We ran r2SCAN + SOC on mobile electrons in Sr2BiScO6 (P21/c, #14) and found that its Seebeck coefficient at 600 K (doping 1e+18 per cm³) is -620 μV/K, its Seebeck coefficient at 600 K (doping 1e+19 per cm³) is -423 μV/K, its Seebeck coefficient at 600 K (doping 1e+20 per cm³) is -235 μV/K and its Seebeck coefficient at 600 K (doping 1e+21 per cm³) is -89 μV/K.
We ran r2SCAN+rVV10 on ZnSnSbAs (Cc, #9) and found that its rms displacement along one axis at 0 K (Zn) is 0.049 Å, its rms displacement along one axis at 0 K (Sn) is 0.040 Å, its rms displacement along one axis at 0 K (Sb) is 0.039 Å and its rms displacement along one axis at 0 K (As) is 0.043 Å.
We ran r²SCAN on SrZnAsO (P-3m1, #164) and found that its Frohlich binding (hole) is 44 meV and its Frohlich binding (electron) is 25 meV.
When indium monotelluride (R3m, #160) (calculated at 300 K) is calculated with r2SCAN+rVV10, the frequency below which heat is carried in 100 nm grains (50%) is 38 cm-1 and the frequency below which heat is carried in 100 nm grains (90%) is 65 cm-1.